First-principles data

With HISS, we obtain for a (100) slab of tetragonal ScZr2Zn5 (No. 139) (6.6-Å-thick slab) a work function Φ of 4.03 eV.